Calculated properties

Na + Ni system (two neutral atoms in free space), collision: head-on, energy: CM frame, electronic state: lowest found by scalar-relativistic Hartree-Fock (remark: not checked against measurements) → turning-point distance for a collision energy of 3000 eV 0.2776 Å